{"formula": "Fe3Co5", "sg": "Amm2, #38", "case": "-1.2% biaxial strain in the (001) plane", "xc": "PBEsol", "unit cell dimension a [Å]": 4.046, "unit-cell parameter b [Å]": 4.849, "unit-cell edge length c [Å]": 8.644, "mass density [g cm⁻³]": 9.052, "average nearest-neighbor distance [Å]": 2.416, "shortest Fe–neighbor distance in the first coordination shell [Å]": 2.418}
{"formula": "Pb3Si", "sg": "R3m", "xc": "MACE-MPA-0 (machine-learned potential)", "volume [A^3/atom]": 35.8}
{"formula": "Zr3Si3N8", "sg": "R3, #146", "case": "+1% uniaxial strain along [0001]", "xc": "PBE0@PBE", "calculated E_g [eV]": 4.47}
{"formula": "ordered In0.5Ga0.5P", "sg": "P3m1, #156", "case": "+0.8% uniaxial strain along [0001]", "xc": "LDA", "calculated E_g [eV]": 0.69, "experiment": "unstrained In0.5Ga0.5P (alloy, F-43m): band gap = 1.9 eV (298 K, direct, random alloy (disordered Ga/In))"}
{"formula": "HfZrTi2O8", "sg": "I-4", "case": "+1.5% biaxial strain in the (001) plane", "xc": "PBEsol", "calculated E_g [eV]": 3.05}
{"formula": "ordered In0.5Al0.5Sb", "sg": "P-4m2, #115", "case": "+1.5% shear strain between [001] and [110]", "xc": "PET-MAD-S 1.6 (machine-learned potential)", "remark": "without LO-TO splitting", "highest phonon wavenumber at q = 0 (without LO–TO splitting) [cm^-1]": 308}
{"formula": "ordered Ga0.8Al0.2N", "sg": "R3m, #160", "case": "+2.25% shear strain between [1-100] and [0001]", "xc": "PBEsol", "conduction-band effective mass [m₀]": 0.19}
{"formula": "Ba3HfPb2O9", "sg": "P4/mmm, #123", "xc": "r²SCAN", "D(E) averaged from about 0.4 eV below to about 0.4 eV above E_F [states/eV per atom]": 0.221}
{"formula": "W2MoO9", "sg": "Cmmm", "xc": "PW91", "volume [A^3/atom]": 15.4}
{"formula": "ordered PbS0.2Te0.8", "sg": "I4/mmm, #139", "xc": "CHGNet 0.3.0 (machine-learned potential)", "volume [A^3/atom]": 34.2}
{"formula": "Ga3PAsSb", "sg": "Imm2, #44", "case": "on the lattice of In3PAsSb", "xc": "B3LYP", "remark": "doubtful: the run may have ended in a false, metastable or unconverged electronic or spin state", "calculated lowest direct bandgap [eV]": 0.330}
{"formula": "ordered In0.625Ga0.375Te", "sg": "C2, #5", "case": "+0.8% biaxial strain in the (100) plane", "xc": "PBEsol", "E_strain [meV atom⁻¹]": 0.487, "mean in-plane stress (negative in compression) [GPa]": 0.459}